Simulation summary

DFT (r2SCAN) run on titanium trialuminide in I4/mmm, D0₂₂, ideal shear in the (001)[110] system, relaxed (other stresses zero) finished: distance between the Ti-Al neighbours that the load stretches most (at 0% shear strain) = 2.869 Å, distance between the Ti-Al neighbours that the load stretches most (at 1.4% shear strain) = 2.884 Å, distance between the Ti-Al neighbours that the load stretches most (at 3.5% shear strain) = 2.909 Å, distance between the Ti-Al neighbours that the load stretches most (at 7% shear strain) = 2.954 Å, distance between the Ti-Al neighbours that the load stretches most (at 10.5% shear strain) = 3.003 Å, distance between the Ti-Al neighbours that the load stretches most (at 14% shear strain) = 3.057 Å